{"compound": "Sr2Mn2ZnAs2O2(112) surface", "space_group": "I4/mmm, no. 139", "method": "r2SCAN", "remark": "perhaps lowered by a distortion", "surface energy [J/m²]": 1.67}
{"compound": "alpha-PbO2-type calcium dichloride(111) surface", "method": "r2SCAN", "surface energy [J/m²]": 0.31}
{"compound": "Ni3Pt4(11-20) surface", "space_group": "R3, no. 146", "method": "r2SCAN", "surface energy [J/m²]": 1.93}
{"compound": "Sn4PoSe3(210) surface", "space_group": "Pm-3m, no. 221", "method": "r2SCAN+rVV10", "remark": "perhaps lowered by a distortion", "surface energy [J/m²]": 0.29}
{"compound": "CsNa2SbSe4(001) surface", "space_group": "I-42m, no. 121", "method": "r2SCAN+rVV10", "remark": "perhaps lowered by a distortion", "surface energy [J/m²]": 0.35}
{"compound": "LiCdBi", "space_group": "Pnma", "system": "(011) surface", "method": "r2SCAN+D4", "surface energy [J/m²]": 0.36}
{"compound": "Al11As7Te6(110) surface", "space_group": "F-43m, no. 216", "method": "r2SCAN", "surface energy [J/m²]": 0.62}
{"compound": "silicon nitride imide(10-10) surface", "space_group": "P6_3/m, no. 176", "method": "r2SCAN+rVV10", "surface energy [J/m²]": 2.15}
{"compound": "PdIn(110) surface", "space_group": "P2_13, no. 198", "method": "PBEsol", "surface energy [J/m²]": 1.23}
{"compound": "SrO2", "space_group": "Pa-3", "system": "(201) surface", "method": "r2SCAN", "surface energy [J/m²]": 0.66}
{"compound": "β-Ta3Ge(120) surface", "method": "r2SCAN", "surface energy [J/m²]": 2.45}
{"compound": "VTe4(332) surface", "space_group": "P4/mcc, no. 124", "method": "r2SCAN+rVV10", "remark": "perhaps lowered by a distortion", "surface energy [J/m²]": 0.35}
{"compound": "Ir2WO6", "space_group": "P2/c", "system": "(102) surface", "method": "r2SCAN", "surface energy [J/m²]": 1.38}
{"compound": "NaFe2CrOF8(010) surface", "space_group": "Pnma, no. 62", "method": "r2SCAN+U", "surface energy [J/m²]": 0.85}
{"compound": "Y4Mn3Al5(11-22) surface", "space_group": "P-6m2, no. 187", "method": "r2SCAN", "surface energy [J/m²]": 1.35}
{"compound": "PtBe(201) surface", "space_group": "P2_13, no. 198", "method": "r2SCAN", "surface energy [J/m²]": 1.89}
{"compound": "Zr3O4NF(010) surface", "space_group": "Amm2, no. 38", "method": "r2SCAN", "surface energy [J/m²]": 0.67}
{"compound": "Na5LiB6O12(001) surface", "space_group": "C2, no. 5", "method": "r2SCAN", "surface energy [J/m²]": 0.24}
{"compound": "Li3La3As4(411) surface", "space_group": "I-43d, no. 220", "method": "r2SCAN", "surface energy [J/m²]": 0.59}
{"compound": "HgSe", "space_group": "Pnma", "system": "(011) surface", "method": "r2SCAN+rVV10", "surface energy [J/m²]": 0.29}
{"compound": "Be4Ga2Ge3SiN10(051) surface", "space_group": "C2, no. 5", "method": "r2SCAN", "remark": "may be polar", "surface energy [J/m²]": 2.32}
{"compound": "WCoBe(010) surface", "space_group": "Imma, no. 74", "method": "r2SCAN", "surface energy [J/m²]": 3.23}
{"compound": "CuAl2PN4(310) surface", "space_group": "Pnma, no. 62", "method": "r2SCAN", "surface energy [J/m²]": 1.86}
{"compound": "Sc6Rh8Ir8Ge7(111) surface", "space_group": "Fm-3m, no. 225", "method": "r2SCAN", "surface energy [J/m²]": 1.80}